First-principles data

At the r2SCAN+rVV10 level, aluminum substituting for zinc (8-fold site) in tetragonal Sc₅CoZn₄ in P4/mmm (1 of 16 replaced) shows a N(E) within ~0.4 eV of EF of 0.649 states/eV per atom, a spin polarisation near the Fermi level of 4.63 % and a max. atomic spin moment ms of 1.420 Bohr magnetons.

At the CHGNet 0.3.0 (machine-learned potential) level, the (110) facet of tetragonal Pt₄Cu in I4/m (d_slab = 4.3 Å) shows a surface formation energy of 1.47 J/m2.

According to DFT-PBEsol, manganese substituting for cobalt in full-Heusler Co₂FeAl (1 of 16 replaced) has an energy of substitution of 0.69 eV.

According to DFT-r2SCAN, the (10-11) facet of rhombohedral Fe₃AlGe in R-3m (d_slab = 16.8 Å) has a N(E) within ~0.2 eV of EF of 0.483 states/eV per atom, a spin polarisation near the Fermi level of -15.91 % and a max. atomic spin moment ms of 2.738 Bohr magnetons.